Computed values

Crystal; Case; Functional; Shortest Pt-C distance (center to ligand) [Å]; Longest Pt-C distance (center to ligand) [Å]; Pt-N distance [Å]; C-Pt-C angle [degrees]; C-Pt-MeCp angle [degrees]; C-Pt-N angle [degrees]
gaseous Pt(MeCp)Me2(NH2); name: amidodimethyl(methylcyclopentadienyl)platinum; ωB97X-D3(BJ); 2.049; 2.366; 2.012; 85; 129; 89